Task: estimate the r2SCAN+rVV10 on r2SCAN geometries result for the recoil ejection of F from the surface of initially bare W(110), then modified (added F: 21.2 per nm²) (kick along the outward normal to the F atom, which has 1 F-W bond to the surface and is outermost, 0.85 nm² cell at 0 K) (remark: the same calculation in r2SCAN missed its lab check on differences between elements' cohesive energies).
Answer: frozen-atom removal energy (to take neutral F far away with every atom frozen) 6.46 eV

Q: What does r2SCAN+rVV10 on r2SCAN geometries give for the recoil ejection of Al from the surface of initially bare Al(111), then modified (added O: 3.6 per nm²) (kick along the outward normal to the Al atom, which has 6 Al-Al and 2 Al-O bonds to the surface and lies 0.61 Å below the highest atom, 0.83 nm² cell at 0 K) (remark: the same calculation in r2SCAN missed its lab check on differences between elements' cohesive energies)?
A: The frozen-atom removal energy (to take neutral Al far away with every atom frozen) is 6.43 eV.

Task: estimate the HSE06 on r2SCAN geometries result for the recoil ejection of F from the surface of rearranged form of fluorinated wurtzite ZnO(10-10), with F (1.34 nm² slab at 0 K, outermost F launched along the outward normal, 2 bonds to substrate Zn) (remark: not checked against measurements).
Answer: frozen-atom removal energy (to take neutral F far away with every atom frozen) 5.47 eV

Q: What does RPBE on r2SCAN geometries give for the recoil ejection of F from the surface of initially bare Mo(100), then modified (added F: 15.2 per nm²) (kick along the outward normal to the F atom, which has 2 F-Mo bonds to the surface and is outermost, 0.79 nm² cell at 0 K) (remark: the same calculation in r2SCAN missed its lab check on differences between elements' cohesive energies)?
A: The frozen-atom removal energy (to take neutral F far away with every atom frozen) is 4.18 eV.

Task: estimate the HSE06 on r2SCAN geometries result for the recoil ejection of I from the surface of Si(100)-(2×1):H surface (one H per dimer atom) after substitution of I for H at 3.4 sites/nm² (I recoil perpendicular to and away from the surface, outermost site, 1 I–Si surface bond, cell area 1.18 nm², 0 K) (remark: the same calculation in r2SCAN missed its lab check on differences between elements' cohesive energies).
Answer: frozen-atom removal energy (to take neutral I far away with every atom frozen) 3.05 eV

Q: What does PBEsol on r2SCAN geometries give for the recoil ejection of Cu from the surface of H-modified Cu(111) (18.2 H nm⁻² added to the bare surface) (outward kick perpendicular to the surface on the Cu atom (9 Cu-Cu plus 3 Cu-H surface bonds, 0.85 Å below the top atom), 0.66 nm² supercell at 0 K) (remark: the same calculation in r2SCAN missed its lab check on differences between elements' cohesive energies)?
A: The frozen-atom removal energy (to take neutral Cu far away with every atom frozen) is 5.56 eV.

Q: What does r2SCAN+rVV10 on r2SCAN geometries give for the recoil ejection of Hf from the surface of m-HfO2(-111) surface, modified from bare by replacing O with 2 F (3.1 nm⁻²) (outward normal kick, Hf site with 4 Hf-O and 3 Hf-F bonds to the surface, 1.78 Å down from the uppermost atom, 1.31 nm² surface cell at 0 K) (remark: not checked against measurements)?
A: The frozen-atom removal energy (to take neutral Hf far away with every atom frozen) is 26.44 eV.

Q: What does PBEsol on r2SCAN geometries give for the recoil ejection of Cl from the surface of Cl-modified NiAl(110) (4.3 Cl nm⁻² added to the bare surface) (kick along the outward normal to the Cl atom, which has 1 Cl-Ni and 1 Cl-Al bonds to the surface and is outermost, 0.92 nm² cell at 0 K) (remark: not checked against measurements)?
A: The frozen-atom removal energy (to take neutral Cl far away with every atom frozen) is 3.70 eV.

Q: What does r²SCAN give for the recoil ejection of N from the surface of GaN(0001) with 0.75 ML F (three per four top-layer Ga atoms) (N atom 2.34 Å below the topmost atom, with 4 N-Ga bonds to the surface, recoil along the outward surface normal, 1.05 nm² cell, 0 K) (remark: not checked against measurements)?
A: The frozen-atom removal energy (to take neutral N far away with every atom frozen) is 8.70 eV.

Task: estimate the HSE06 on r2SCAN geometries result for the recoil ejection of Se from the surface of monolayer WSe2 (kicked atom Se, the highest in the slab, with 3 Se-W bonds to the surface, launched at 50° to the outward surface normal, azimuth random among open directions, cell area 1.51 nm², 0 K) (remark: not checked against measurements).
Answer: frozen-atom removal energy (to take neutral Se far away with every atom frozen) 5.90 eV

Q: What does HSE06 on r2SCAN geometries give for the recoil ejection of SiH from the surface of slab of Si0.5Ge0.5(100)-(2×1) with one H at each end of every surface dimer (kick 50° from the outward normal at a random open azimuth to the group SiH as a whole, which has 3 Si-Ge bonds to the surface and whose Si lies 1.47 Å below the highest atom, 1.22 nm² cell at 0 K) (remark: not checked against measurements)?
A: The frozen-atom removal energy (to take neutral SiH far away with every atom frozen) is 6.60 eV.

Task: estimate the r²SCAN result for the recoil ejection of H2O from the surface of rearranged form of amorphous SiO2 with free OH, then modified (added HCl: 2.8 per nm²) (kick along the outward normal to the group H2O as a whole, which has no covalent bonds to the surface and whose O lies 0.83 Å below the highest atom, 1.45 nm² cell at 0 K) (remark: not checked against measurements; a learned potential made the glass).
Answer: frozen-atom removal energy (to take neutral H2O far away with every atom frozen) 1.00 eV

Task: estimate the r²SCAN result for the recoil ejection of Ti(OH) from the surface of hydroxylated anatase TiO2(001), with 4.7 terminal OH per nm² (kick along the outward normal to the group Ti(OH) as a whole, which has 4 Ti-O bonds to the surface and whose Ti lies 2.25 Å below the highest atom, 1.28 nm² cell at 0 K) (remark: not checked against measurements).
Answer: frozen-atom removal energy (to take neutral Ti(OH) far away with every atom frozen) 17.20 eV